With vdW-DF3-opt1, we obtain for the (101̄0) face of GeIn₂La₃ (P3̄m1) (d_slab = 9.3 Å) a N(E) within ~0.2 eV of EF of 1.090 states/eV per atom.

With HSE, we obtain for Al₃N₄Ti (I4/mmm) a N(E) within ~0.2 eV of EF of 0.227 states/eV per atom.